DFT results

At the HSE06 hybrid DFT level, Li₂SiWO₆ (R3, rhombohedral) shows a theoretical E_gap of 4.56 eV. According to r2SCAN-L, PbOsF₆ (R-3, rhombohedral) has a theoretical E_gap of 0.15 eV. At the MVS level, SbGaCl₆ (R-3, rhombohedral) shows a theoretical E_gap of 2.63 eV. According to HSE06 hybrid DFT, Pt₈Zr (I4/mmm, tetragonal) has a theoretical E_gap of 0.00 eV. At the TM level, PbGe₆Se₃Te₄ (R3m, rhombohedral) shows a theoretical E_gap of 0.43 eV. According to HSE12s, C₁₀H₁₄N₄O₃ (P-1, triclinic) has a theoretical E_gap of 3.39 eV. At the HSEsol level, Ti2Se5S (Pm) shows a theoretical E_gap of 0.52 eV. At the BEEF-vdW level, Sr₄AgCu₃ (Pmm2, orthorhombic) (+0.5% uniaxial strain along [100]) shows a theoretical E_gap of 0.00 eV.